Computed values

Within HSE06, CrS2 in P-3m1 is found to have a magnetization M of 0.72 μB per atom. ordered NbS<sub>1.5</sub>Se<sub>0.5</sub> in R3m was studied in PBE+D3(BJ), where its ΔE<sub>f</sub> equals -1.09 eV atom⁻¹.